First-principles data

Within r²SCAN, Ga on Zr's site next to Ge on Zr's site in monoclinic ZrO2 (space group P21/c) (in its lowest form at each charge) (remark: not checked against measurements) is found to have a relaxation volume (charge -1, Fermi level at the valence band top) of -2.6 Å³, a relaxation volume (charge -1, Fermi level at the conduction band bottom) of -2.7 Å³, a slope of the formation energy with tensile biaxial strain in the (001) plane (charge -1, Fermi level at the valence band top) of 251 meV/% and a slope of the formation energy with tensile strain under uniaxial stress along [100] (charge -1, Fermi level at the valence band top) of -2 meV/%.
Within HSE06, the Hf–Si complex (Hf_Al–Si_Al) in AlN (aluminum nitride) (charge-state-specific ground-state geometry) (remark: not checked against measurements) is found to have a relaxation volume (charge -1, Fermi level at the valence band top) of 12.2 Å³, a relaxation volume (charge -1, Fermi level at the conduction band bottom) of 5.2 Å³, a slope of the formation energy with tensile biaxial strain in the (001) plane (charge -1, Fermi level at the valence band top) of -291 meV/%, a slope of the formation energy with tensile strain under uniaxial stress along [100] (charge -1, Fermi level at the valence band top, minimum over orientations) of -111 meV/% and a slope of the formation energy with tensile strain under uniaxial stress along [100] (charge -1, Fermi level at the valence band top, maximum over orientations) of -99 meV/%.
The Al–Na complex (Al_Si–Naᵢ) in low quartz (silica) (charge-state-specific ground-state geometry) was studied in DD-r2SCAN (remark: not checked against measurements), where its relaxation volume (charge 0) equals 25.8 Å³, its slope of the formation energy with tensile biaxial strain in the (001) plane (charge 0) equals -135 meV/%, its slope of the formation energy with tensile strain under uniaxial stress along [100] (charge 0, minimum over orientations) equals -85 meV/% and its slope of the formation energy with tensile strain under uniaxial stress along [100] (charge 0, maximum over orientations) equals -40 meV/%.
The N–Sr complex (N_O–Sr_Hf) in monoclinic hafnium oxide (space group P2₁/c) (charge-state-specific ground-state geometry) was studied in DD-r2SCAN (remark: not checked against measurements), where its relaxation volume (charge +2, Fermi level at the valence band top) equals 11.7 Å³ and its relaxation volume (charge +2, Fermi level at the conduction band bottom) equals 14.2 Å³.
The Li–Zn complex (Li_Ga–Zn_Ga) in GaN (gallium nitride) (charge-state-specific ground-state geometry) was studied in r²SCAN (remark: not checked against measurements), where its relaxation volume (charge -1, Fermi level at the valence band top) equals 3.1 Å³, its relaxation volume (charge -1, Fermi level at the conduction band bottom) equals -2.6 Å³, its slope of the formation energy with tensile biaxial strain in the (001) plane (charge -1, Fermi level at the valence band top) equals -51 meV/%, its slope of the formation energy with tensile strain under uniaxial stress along [100] (charge -1, Fermi level at the valence band top, minimum over orientations) equals -46 meV/% and its slope of the formation energy with tensile strain under uniaxial stress along [100] (charge -1, Fermi level at the valence band top, maximum over orientations) equals -3 meV/%.
Within HSE06, Hf on La's site next to Sr on La's site in hexagonal La2O3 (space group P-3m1) (in its lowest form at each charge) (remark: not checked against measurements) is found to have a relaxation volume (charge 0) of 0.7 Å³, a slope of the formation energy with tensile biaxial strain in the (001) plane (charge 0) of 106 meV/%, a slope of the formation energy with tensile strain under uniaxial stress along [100] (charge 0, minimum over orientations) of 10 meV/% and a slope of the formation energy with tensile strain under uniaxial stress along [100] (charge 0, maximum over orientations) of 33 meV/%.
The V_Co–B complex in cubic CoSi₂ (cobalt disilicide) (space group Fm-3m) (B in 8-fold Si coordination) was studied in r²SCAN (remark: rough, from a coarse k-mesh), where its relaxation volume equals -4.4 Å³.
Within DD-r2SCAN, the F–Ga complex (F_O–Ga_Al) in corundum (alumina) (charge-state-specific ground-state geometry) (remark: not checked against measurements) is found to have a relaxation volume (charge +1, Fermi level at the valence band top) of 4.0 Å³, a relaxation volume (charge +1, Fermi level at the conduction band bottom) of 12.1 Å³, a slope of the formation energy with tensile biaxial strain in the (001) plane (charge +1, Fermi level at the valence band top) of -32 meV/%, a slope of the formation energy with tensile strain under uniaxial stress along [100] (charge +1, Fermi level at the valence band top, minimum over orientations) of -39 meV/% and a slope of the formation energy with tensile strain under uniaxial stress along [100] (charge +1, Fermi level at the valence band top, maximum over orientations) of 4 meV/%.
In-site Zr in InP (indium phosphide) (charge-state-specific ground-state geometry) was studied in r²SCAN, where its relaxation volume (charge +1, Fermi level at the valence band top) equals 3.8 Å³, its relaxation volume (charge +1, Fermi level at the conduction band bottom) equals 17.5 Å³, its slope of the formation energy with tensile biaxial strain in the (001) plane (charge +1, Fermi level at the valence band top) equals -15 meV/% and its slope of the formation energy with tensile strain under uniaxial stress along [110] (charge +1, Fermi level at the valence band top) equals -7 meV/%.
The Ga–Zn complex (Ga_As–Zn_Ga) in GaAs (gallium arsenide) (charge-state-specific ground-state geometry) was studied in r²SCAN, where its relaxation volume (charge 0) equals 5.8 Å³, its slope of the formation energy with tensile biaxial strain in the (001) plane (charge 0, minimum over orientations) equals -53 meV/%, its slope of the formation energy with tensile biaxial strain in the (001) plane (charge 0, maximum over orientations) equals -18 meV/%, its slope of the formation energy with tensile strain under uniaxial stress along [110] (charge 0, minimum over orientations) equals -71 meV/% and its slope of the formation energy with tensile strain under uniaxial stress along [110] (charge 0, maximum over orientations) equals 19 meV/%.
Zn on Ga's site next to interstitial H in zinc-blende GaP (space group F-43m) (in its lowest form at each charge) was studied in r²SCAN (remark: not checked against measurements), where its relaxation volume (charge 0) equals 8.8 Å³, its slope of the formation energy with tensile biaxial strain in the (001) plane (charge 0) equals -55 meV/%, its slope of the formation energy with tensile strain under uniaxial stress along [110] (charge 0, minimum over orientations) equals -36 meV/% and its slope of the formation energy with tensile strain under uniaxial stress along [110] (charge 0, maximum over orientations) equals -18 meV/%.
Within r²SCAN, C on O's site next to Sn on Ga's site in beta-Ga2O3 (space group C2/m) (in its lowest form at each charge) (remark: not checked against measurements) is found to have a relaxation volume (charge -1, Fermi level at the valence band top) of 16.6 Å³, a relaxation volume (charge -1, Fermi level at the conduction band bottom) of 9.4 Å³, a slope of the formation energy with tensile biaxial strain in the (001) plane (charge -1, Fermi level at the valence band top) of -284 meV/% and a slope of the formation energy with tensile strain under uniaxial stress along [100] (charge -1, Fermi level at the valence band top) of -82 meV/%.
N on O's site next to N on O's site in rhombohedral LaAlO3 (space group R-3c) (in its lowest form at each charge) was studied in DD-r2SCAN (remark: rough, as the host's stress is far from linear; not checked against measurements), where its relaxation volume (charge +2, Fermi level at the valence band top) equals 9.9 Å³ and its relaxation volume (charge +2, Fermi level at the conduction band bottom) equals 7.3 Å³.
The F–Ti complex (F_O–Ti_Hf) in ordered Hf₀.₅Zr₀.₅O₂ (space group Pc) (ordered phase of the alloy, minimum-energy defect configuration at each q) was studied in r²SCAN (remark: not checked against measurements), where its relaxation volume (charge 0) equals -1.2 Å³.
Within HSE06, the P–N complex (P_Si–Nᵢ) in 4H-silicon carbide (charge-state-specific ground-state geometry) (remark: not checked against measurements) is found to have a relaxation volume (charge +1, Fermi level at the valence band top) of 8.5 Å³, a relaxation volume (charge +1, Fermi level at the conduction band bottom) of 8.9 Å³, a slope of the formation energy with tensile biaxial strain in the (001) plane (charge +1, Fermi level at the valence band top) of -295 meV/%, a slope of the formation energy with tensile strain under uniaxial stress along [100] (charge +1, Fermi level at the valence band top, minimum over orientations) of -187 meV/% and a slope of the formation energy with tensile strain under uniaxial stress along [100] (charge +1, Fermi level at the valence band top, maximum over orientations) of -1 meV/%.
Within HSE06, the Bi–Bi complex (Bi_Ge–Bi_Ge) in Ge (germanium) (charge-state-specific ground-state geometry) (remark: the pair may not be bound) is found to have a relaxation volume (charge +2, Fermi level at the valence band top) of 34.9 Å³, a relaxation volume (charge +2, Fermi level at the conduction band bottom) of 51.1 Å³, a slope of the formation energy with tensile biaxial strain in the (001) plane (charge +2, Fermi level at the valence band top) of -205 meV/%, a slope of the formation energy with tensile strain under uniaxial stress along [110] (charge +2, Fermi level at the valence band top, minimum over orientations) of -106 meV/% and a slope of the formation energy with tensile strain under uniaxial stress along [110] (charge +2, Fermi level at the valence band top, maximum over orientations) of -94 meV/%.
Within GGA-PBEsol, Zr-site Ti in rock-salt zirconium nitride (space group Fm-3m) (remark: not checked against measurements) is found to have a relaxation volume of -4.3 Å³, a slope of the formation energy with tensile biaxial strain in the (001) plane of 118 meV/% and a slope of the formation energy with tensile strain under uniaxial stress along [100] of 49 meV/%.
Within r²SCAN, F trapped at a vacancy of C in Ti2AlC (space group P63/mmc) (F next to 6 Ti) (remark: rough, from a coarse k-mesh) is found to have a relaxation volume of -3.6 Å³.
Migration of the N interstitial in tetragonal WSi₂ (tungsten disilicide) (space group I4/mmm) (rate-limiting transition state for 3D diffusion, N adjacent to 3 Si) was studied in r²SCAN (remark: rough, from a coarse k-mesh), where its relaxation volume equals 8.9 Å³.
Te on Si's site next to a vacancy of Si in diamond cubic Si (space group Fd-3m) (in its lowest form at each charge) was studied in r²SCAN, where its relaxation volume (charge +1, Fermi level at the valence band top) equals -2.9 Å³, its relaxation volume (charge +1, Fermi level at the conduction band bottom) equals -5.7 Å³, its slope of the formation energy with tensile biaxial strain in the (001) plane (charge +1, Fermi level at the valence band top, minimum over orientations) equals -29 meV/%, its slope of the formation energy with tensile biaxial strain in the (001) plane (charge +1, Fermi level at the valence band top, maximum over orientations) equals 123 meV/%, its slope of the formation energy with tensile strain under uniaxial stress along [110] (charge +1, Fermi level at the valence band top, minimum over orientations) equals -28 meV/% and its slope of the formation energy with tensile strain under uniaxial stress along [110] (charge +1, Fermi level at the valence band top, maximum over orientations) equals 143 meV/%.
The Cl–H complex (Cl_Te–Hᵢ) in ZnTe (zinc telluride) (charge-state-specific ground-state geometry) was studied in HSE06 (remark: the pair may not be bound; not checked against measurements), where its relaxation volume (charge +2, Fermi level at the valence band top) equals 30.5 Å³, its relaxation volume (charge +2, Fermi level at the conduction band bottom) equals 65.5 Å³, its slope of the formation energy with tensile biaxial strain in the (001) plane (charge +2, Fermi level at the valence band top, minimum over orientations) equals -86 meV/%, its slope of the formation energy with tensile biaxial strain in the (001) plane (charge +2, Fermi level at the valence band top, maximum over orientations) equals -80 meV/%, its slope of the formation energy with tensile strain under uniaxial stress along [110] (charge +2, Fermi level at the valence band top, minimum over orientations) equals -51 meV/% and its slope of the formation energy with tensile strain under uniaxial stress along [110] (charge +2, Fermi level at the valence band top, maximum over orientations) equals -34 meV/%.
Within r²SCAN, the rearranged defect that replaces one Al with N in cubic LiAl (lithium aluminide) (space group Fd-3m) is found to have a relaxation volume (256-site supercell) of 1.3 Å³ and a distance from the defect atom to the nearest Al atom of 1.84 Å.
Within DD-r2SCAN, Si on Hf's site next to interstitial H in HfSiO4 (space group I41/amd) (in its lowest form at each charge) (remark: not checked against measurements) is found to have a relaxation volume (charge +2, Fermi level at the valence band top) of -3.9 Å³ and a relaxation volume (charge +2, Fermi level at the conduction band bottom) of 3.9 Å³.
Si vacancy migration in orthorhombic IrSi (iridium monosilicide) (space group Pnma) (self-diffusion, cell setting with b < a < c) was studied in r²SCAN, where its relaxation volume (in the lowest state) equals -4.6 Å³ and its relaxation volume (at the transition state) equals -3.1 Å³.
Within HSE06, the Cu–Si complex (Cu_Zn–Si_Zn) in ZnO (zinc oxide) (charge-state-specific ground-state geometry) (remark: a doubtful electronic state; not checked against measurements) is found to have a relaxation volume (charge +2, Fermi level at the valence band top) of 1.5 Å³, a relaxation volume (charge +2, Fermi level at the conduction band bottom) of 6.7 Å³, a slope of the formation energy with tensile biaxial strain in the (001) plane (charge +2, Fermi level at the valence band top) of -85 meV/%, a slope of the formation energy with tensile strain under uniaxial stress along [100] (charge +2, Fermi level at the valence band top, minimum over orientations) of -30 meV/% and a slope of the formation energy with tensile strain under uniaxial stress along [100] (charge +2, Fermi level at the valence band top, maximum over orientations) of -12 meV/%.
Interstitial Be in α-quartz germanium dioxide (in the lowest-lying minimum on its diffusion path) was studied in HSE06 (remark: not checked against measurements), where its relaxation volume (charge +2, Fermi level at the valence band top) equals -4.3 Å³ and its relaxation volume (charge +2, Fermi level at the conduction band bottom) equals 13.6 Å³.
The B–Ti complex (B_Si–Ti_Si) in β-silicon nitride (space group P6₃/m) (charge-state-specific ground-state geometry) was studied in r²SCAN (remark: not checked against measurements), where its relaxation volume (charge -1, Fermi level at the valence band top) equals -0.1 Å³, its relaxation volume (charge -1, Fermi level at the conduction band bottom) equals -2.4 Å³, its slope of the formation energy with tensile biaxial strain in the (001) plane (charge -1, Fermi level at the valence band top) equals 44 meV/%, its slope of the formation energy with tensile strain under uniaxial stress along [100] (charge -1, Fermi level at the valence band top, minimum over orientations) equals -33 meV/% and its slope of the formation energy with tensile strain under uniaxial stress along [100] (charge -1, Fermi level at the valence band top, maximum over orientations) equals 37 meV/%.
Si-site Nb in zinc-blende Si₀.₅Ge₀.₅ (ordered phase of the alloy, minimum-energy defect configuration at each q) was studied in r²SCAN (remark: not checked against measurements), where its relaxation volume (charge -1, Fermi level at the valence band top) equals 11.2 Å³, its relaxation volume (charge -1, Fermi level at the conduction band bottom) equals 14.0 Å³, its slope of the formation energy with tensile biaxial strain in the (001) plane (charge -1, Fermi level at the valence band top) equals -77 meV/% and its slope of the formation energy with tensile strain under uniaxial stress along [110] (charge -1, Fermi level at the valence band top) equals -37 meV/%.
A vacant Zn site in ZnSe (zinc selenide) (charge-state-specific ground-state geometry) was studied in r²SCAN (remark: not checked against measurements), where its relaxation volume (charge -2, Fermi level at the valence band top) equals -12.8 Å³, its relaxation volume (charge -2, Fermi level at the conduction band bottom) equals -33.8 Å³, its slope of the formation energy with tensile biaxial strain in the (001) plane (charge -2, Fermi level at the valence band top) equals 43 meV/% and its slope of the formation energy with tensile strain under uniaxial stress along [110] (charge -2, Fermi level at the valence band top) equals 22 meV/%.
The P–Y complex (P_Si–Y_Zr) in zircon (ZrSiO₄) (charge-state-specific ground-state geometry) was studied in HSEsol (remark: not checked against measurements), where its relaxation volume (charge 0) equals 5.9 Å³, its slope of the formation energy with tensile biaxial strain in the (001) plane (charge 0) equals -165 meV/% and its slope of the formation energy with tensile strain under uniaxial stress along [100] (charge 0) equals -78 meV/%.